crystal, symmetry, system, method, remark, WF [eV], expt.
rock-salt TiN(001) surface, -, film 6.3 angstroms in thickness, PBEsol, -, 2.95, TiN (Fm-3m): work function 3.74 eV
MgCo₂(10-10) surface, P6₃/mmc, film 4.1 angstroms in thickness, PBEsol, -, 3.85, -
HfSnTe₃S, Pm, "ultrathin sheet, 1 layer thick", PBE+D3(BJ), doubtful, 5.24, -
WC-type WN(11-20) surface, -, film 7.2 angstroms in thickness, PBE, -, 4.48, WN (phase not stated): work function 5 eV
RuRhAl₂(110) surface, P4/mmm, film 8.4 angstroms in thickness, PBEsol, -, 4.80, -
LiBC5, Amm2, "(010) surface, 3.8 Å film", PBEsol+D3, -, 5.46, -
La₂Pd₂Cd(101) surface, P4/mbm, film 7.0 angstroms in thickness, r²SCAN+rVV10, -, 3.01, -
PdAuSn2, -, "(10-10) film, about 15 Å thick", r²SCAN, -, 4.38, -